Simulation summary

Mg substituting for Al in B2 RuAl [Pm-3m] (1 in 16) was studied in MS0, where its density of states within about 0.4 eV of the Fermi energy equals 0.774 states/eV per atom.
Within r²SCAN+rVV10, phosphorus replacing tellurium (P_Te) (site 4 of 4) in trigonal Hf4PtSe6Te4 [P3m1] (x_P = 25%) is found to have a density of states within about 0.4 eV of the Fermi energy of 0.253 states/eV per atom.
Ti6N5 [C2/m] was studied in SCAN, where its density of states within about 0.4 eV of the Fermi energy equals 0.401 states/eV per atom.
Within OFR2, silver replacing gold (Ag_Au) in L10 AuCu [P4/mmm] (x_Ag = 25%) is found to have a density of states within about 0.4 eV of the Fermi energy of 0.304 states/eV per atom.
Within HSE06, a neutral vacancy on the iridium sublattice (V_Ir) in orthorhombic SrCa2Ir intermetallic [Cmcm] (calculated in a cell of 24 atoms) is found to have a density of states within about 0.4 eV of the Fermi energy of 0.487 states/eV per atom.
Nb3Ni [Pm-3n] was studied in r²SCAN, where its density of states within about 0.4 eV of the Fermi energy equals 1.082 states/eV per atom, its Hill-averaged shear modulus G_H equals 84.35 GPa, its Young's modulus (Voigt–Reuss–Hill average) equals 220.6 GPa, its c11 equals 362.5 GPa, its c12 equals 105.8 GPa and its c44 equals 63.28 GPa.
Within optB86b-vdW, a neutral silver self-interstitial (Ag_i) in tetragonal PdAg8 intermetallic [I4/mmm] (calculated in a cell of 27 atoms) (remark: doubtful) is found to have a density of states within about 0.4 eV of the Fermi energy of 0.229 states/eV per atom.
Within HSE06, a neutral Ti vacancy (site 1 of 2) in Ti6ZnBi [P-6m2] (24-atom cell) is found to have a density of states within about 0.4 eV of the Fermi energy of 0.685 states/eV per atom.
Within SG4, a neutral vacancy on the zinc sublattice (V_Zn) (next to 3 Au, 4 Cu, 1 Ni and 6 Zn) in rhombohedral NiAuCu2Zn4 intermetallic [R-3m] (calculated in a cell of 32 atoms) is found to have a density of states within about 0.4 eV of the Fermi energy of 0.327 states/eV per atom.
A neutral zinc antisite on the platinum site (Zn_Pt) in tetragonal ScPt2Zn intermetallic [P4/mmm] (calculated in a cell of 32 atoms) was studied in LDA, where its density of states within about 0.4 eV of the Fermi energy equals 0.311 states/eV per atom.
Within r²SCAN, sulfur replacing oxygen (S_O) (5-fold site) in trigonal KBa3Ru2O9 (potassium barium ruthenium oxide) [P-3m1] (on 1 of 18 sublattice sites) (remark: not the ground state) is found to have a density of states within about 0.4 eV of the Fermi energy of 0.336 states/eV per atom and a largest atomic spin magnetic moment of 1.493 Bohr magnetons.
orthorhombic Y5Ir2Ga intermetallic [Fmmm] was studied in r²SCAN, where its density of states within about 0.4 eV of the Fermi energy equals 0.882 states/eV per atom.
Within r²SCAN+SOC, Sb substituting for Al in Ta2AlC MAX phase [P63/mmc] (1 in 8) is found to have a density of states within about 0.4 eV of the Fermi energy of 0.361 states/eV per atom.
Within r²SCAN, lead replacing aluminum (Pb_Al) in rhombohedral Sr2PdZnAl6 intermetallic [R-3] (on 1 of 24 sublattice sites) is found to have a density of states within about 0.4 eV of the Fermi energy of 0.284 states/eV per atom.
CaF2-type platinum dialuminide was studied in LDA, where its density of states within about 0.4 eV of the Fermi energy equals 0.390 states/eV per atom.
Platinum replacing palladium (Pt_Pd) (site 2 of 3) in orthorhombic Ba2Pd4SnSb3 (barium palladium tin antimonide) [C222] (on 1 of 12 sublattice sites) was studied in HSEsol, where its density of states within about 0.4 eV of the Fermi energy equals 0.411 states/eV per atom.